## MnTi2As2O10 in P2_1/c
PBE+U results
atomic volume: 13.4 Å3/atom

## Ti4C3N in Pm-3m
r2SCAN results
electronic density of states near the Fermi level (within about 0.2 eV): 0.206 states/eV per atom

## Mn3Fe2Ni5 in P4/mmm, +0.75% biaxial strain in the (001) plane
PBE results
atomic volume: 12.1 Å3/atom

## rock salt LaAs, -3% biaxial strain in the (001) plane
PBE results
remark: doubtful
electronic density of states near the Fermi level (within about 0.2 eV): 0.121 states/eV per atom